formula, space group, system, method, result
MgNi6Ga8, "R-3, #148", "(10-11) slab, t_film = 11.2 Å", r²SCAN, density of states within about 0.2 eV of the Fermi level 0.353 states/eV per atom
Hf2CSe MAX phase, -, "(11-20) slab, t_film = 6.8 Å", HSEsol, density of states within about 0.2 eV of the Fermi level 0.441 states/eV per atom
Fe3PtNi2, -, "(110)-oriented film, thickness: approx. 7 Å, indexing: ordered cell, substitution: Ru for outermost Fe", HSE06, density of states within about 0.2 eV of the Fermi level 0.419 states/eV per atom; spin polarisation near the Fermi level -22.01 %; largest spin moment on one atom 3.340 μB
TaNbCo, Fmmm, -, GGA-PBEsol, density of states within about 0.2 eV of the Fermi level 0.859 states/eV per atom; shear modulus (Hill average) 77.52 GPa; Young's modulus (Hill average) 208.9 GPa; Poisson's ratio (Hill average) 0.347; longitudinal speed of sound in a polycrystal 5.209 km/s; transverse speed of sound in a polycrystal 2.518 km/s